DFT results

| compound | space group | system | method | remark | result |
|---|---|---|---|---|---|
| Si(100)-(2×1), with one H on each dimer atom | - | reaction Si-H* + HfI4 → Si-HfI3* + HI (ligand exchange on a hydrogen-ended surface), 1.18 nm² cell | RPBE//r²SCAN+rVV10 | not checked against measurements | activation energy from the adsorbed state 2.17 eV; relative energy of the transition state (zero = separated reactants) 2.54 eV; Ea,rev (from adsorbed products) 0.26 eV; overall energy barrier including desorption (largest rise from any state to a later one) 2.54 eV |
| corundum (Al2O3) | - | Nb_Al defect, charge +2, no free-carrier scattering, averaged over directions | PBEsol (partly with r²SCAN force constants) + T-matrix and Boltzmann transport | the same calculation in r2SCAN missed its lab check on dopants that give free carriers; the defect's scattering is probably a little low; may not be converged in the phonon mesh | critical defect concentration for a 10% drop in κL at 300 K 2.1e+19 cm^-3; critical defect concentration for a 50% drop in κL at 300 K 3.7e+20 cm^-3 |
| the reaction cyclo[CH(SiH3)CHCHCHCH]* → cyclo[CH(SiH2)CHCHCHCH]* + H* on Si/Ti-terminated C54-TiSi2(131) (axes a < b < c) | - | - | rev-vdW-DF2 | - | length of the breaking Si-H bond in the transition state 2.02 Å; magnitude of the imaginary frequency at the transition state in the rigid-slab approximation 454 cm⁻¹; net atomic Bader charges summed over the adsorbate in the transition state -1.70 e; ΔZPE‡ (forward) -0.07 eV |
| amorphous SiO2 with 4.1 OH per nm² | - | etch step (*O)3Si(OH) + HF(g) → (*O)3SiF + H2O(g) (HF replacing OH, with a neighbouring group of the surface as the proton's relay), at a site where one Si atom starts bonded to O at 1.59, O at 1.61, O at 1.64, O at 1.65 Å, 1.45 nm² cell | rev-vdW-DF2//r²SCAN+rVV10 | not checked against measurements; one patch of a glass that a learned potential made; one site of one small amorphous model; the surface is metastable, as it has a lower form | E_ads of the reactant prior to reaction (more negative = stronger binding) -0.74 eV; reaction energy from the separated reactants to the separated products -0.30 eV; final-state energy before desorption, relative to the separated reactants -0.32 eV; product desorption energy 0.02 eV |
| gas-phase reaction Hf(N(CH3)2)4 + Si(NH2)4 → Hf(NHSi(NH2)3)(N(CH3)2)3 + HN(CH3)2 | - | second reactant: a molecular model of an amino group; surface modeled: silicon nitride | ωB97X-D3(BJ) | - | distance between the Hf and N atoms of the reacting bond in the first reactant 2.05 Å; Hf-N Mayer BO (reacting bond, reactant 1) 1.04; Hirshfeld atomic charge on hafnium in reactant 1 0.70 e; length of the reacting H–N bond in the second reactant 1.01 Å; Mayer bond index for the H-N bond that reacts in the second reactant 0.95 |
| bare Ru(0001) | - | reaction [C4H10O3P]H* + Ru(EtCp)2 → [C4H10O3P]Ru(EtCp)* + EtCpH (Ru(EtCp)2 = bis(ethylcyclopentadienyl)ruthenium) at a full inhibitor layer of butylphosphonic acid (bound by BuPO3H2 → PC4H10O3* + ½ H2; 5.7 per nm²), 1.57 nm² cell | optB88-vdW//r²SCAN+rVV10 | not checked against measurements; from a constrained structure, not a true saddle; the reference layer relaxed to a lower form | ΔETS (vs. separated reactants) 6.73 eV; activation barrier from the adsorbed state 7.62 eV |
| aniline adsorbed on bare monoclinic HfO2(-111) | - | coverage 0.76 per nm², intact | r²SCAN+rVV10 in VASP | - | adsorption energy E_ads (negative = exothermic) -1.82 eV |
| SiH3F adsorbed at the Ru/Si-terminated (110) face of CsCl-type RuSi | - | - | rev-vdW-DF2 | some starts fell apart, so it may be short-lived | smallest bond length between Si of the adsorbate and Ru of the surface 2.43 Å; smallest bond length between H of the adsorbate and Ru of the surface 1.68 Å; intramolecular F–Si bond length of the adsorbed species 1.62 Å; longest Si-H bond length in the adsorbate 1.82 Å |
| gaseous NiCl2(py)⁺ | - | doublet, cation of: dichloro(pyridine)nickel | r²SCAN-D4//ωB97X-D3(BJ) | a ground state's spin is unsure | electronic energy of the quartet relative to the doublet -0.70 eV |
| amorphous multicomponent oxide with In, Ga and Zn cations in a mole ratio of 1:4:1 | - | Zn atom (neighbours O at 1.82, 1.97 and 1.99 Å; nearest metal Zn at 2.78 Å; 2.02 Å from the defect) at an O vacancy (charge +1; the missing O was bonded to 1 Ga and 2 Zn; nearest metals Ga at 1.8 Å, Zn at 2.0 Å, Zn at 2.3 Å, Ga at 3.2 Å and Ga at 3.5 Å) | LAK on r²SCAN geometries | a learned potential made the glass; this form is never the stable one in HSE06 | s-projected atomic spin population (PAW sphere) 0.010 electrons; np↑ − np↓ within the atomic PAW sphere 0.017 electrons; d-orbital spin population in the atom's PAW sphere 0.016 electrons |
| reaction NH3* + Cl* → NH2* + HCl* on Ni/Si-terminated NiSi(010) (axes b < a < c) | - | - | RPBE//rev-vdW-DF2 | a lower minimum lies just before the saddle; the top lies below the separated reactants or products | activation energy relative to the separately adsorbed reactants 1.21 eV |
| gaseous Co(acac)3 | - | acac: acetylacetonate | PBE0-D3(BJ) | - | d(Co-O), central atom to ligand 1.875 Å; IAO charge on the central Co 1.35 e; Bader partial charge on the central cobalt atom 1.58 e |
| solid Ga(C17H30N3)(Me)2 (C17H30N3 has SMILES C1CCC(N=C([N-]C2CCCCC2)N2CCCC2)CC1) | - | molecular crystal, space group Pbcn, 4 formula units per primitive cell, hypothetical packing copied from the Al analogue | PBE0-D4//rev-vdW-DF2 | the same calculation in rev-vdW-DF2 missed its lab check on differences between like compounds | electronic sublimation energy (no vibrational corrections) 122.7 kJ mol⁻¹; estimated sublimation enthalpy ΔH_sub at 298 K (static ΔE_sub − 2RT) 117.7 kJ mol⁻¹; D4 contribution to ΔE_sub (static) 145.0 kJ mol⁻¹ |
| TaAs | I41md | free-standing 1.28 nm diameter [110] nanowire, 36 atoms per repeat, as Ta18As18 | RPBE on rescaled r²SCAN geometries | partly reconstructed from the ideal cut | Fermi-level DOS per atom 0.589 states/(eV atom) |
| intermediate of the gas-phase ligand exchange Rh(C2H4)2(acac) + Al(CH3)3 → Rh(C2H4)2(CH3) + Al(acac)(CH3)2 | - | singlet, with both the old and the new bonds; acac: acetylacetonate | r²SCAN-D4//ωB97X-D3(BJ) | not checked against measurements | 298 K enthalpy referenced to the isolated reactants -70.5 kJ mol⁻¹ |
| clean (110) facet of Mo | - | reaction Ru(tmm)(CO)3 → Ru(tmm)(CO)2* + CO* (Ru(tmm)(CO)3 = tricarbonyl(trimethylenemethane)ruthenium), 1.12 nm² cell | rev-vdW-DF2//r²SCAN+rVV10 | r2SCAN+rVV10 missed its lab check on barriers; a lower path may exist; the adsorbed molecule has a nearly broken bond | activation barrier from the adsorbed state 0.39 eV |